Computed values

amorphous phase of TeO2, reaction Te-O + HF → Te-F + H-O of one molecule with one Te-O bond, single 1.89 Å bond picked for low TS energy, attacked Te 4-fold coordinated by O, leaving O 2-fold coordinated by Te, bond angle at that O 107° / PBE0-D3(BJ) on r2SCAN+rVV10 geometries (remark: the same calculation in r2SCAN+rVV10 missed its lab check on reaction energies; a learned potential made the glass) / E(product) − E(empty glass) − E(free molecule) -0.39 eV
amorphous phase of Na2Si2O5, one H2O molecule, energetically preferred site in one glass model, centered 1.88 Å from the nearest atom of the unperturbed network, closest approach H–O at 1.55 Å / rev-vdW-DF2 on r2SCAN+rVV10 geometries (remark: not checked against measurements; a learned potential made the glass; bonds of the glass change; for the intact gas, which may also react with the glass) / solution energy (relative to the free gas, negative if bound) -1.03 eV